First-principles data

Al₂GaN₄Y (No. 111), under uniaxial strain of +0.5% in the [001] direction by DFT-PBEsol → hole effective mass (harmonic mean over directions) 1.536 m0, energy difference ΔE with respect to the unstrained lattice 0.095 meV/atom, σ_uniaxial (tensile > 0) 0.568 GPa
ordered CuS₀.₅Se₀.₅ (No. 156) by DFT-PBE → cell volume per atom 18.7 Å3/atom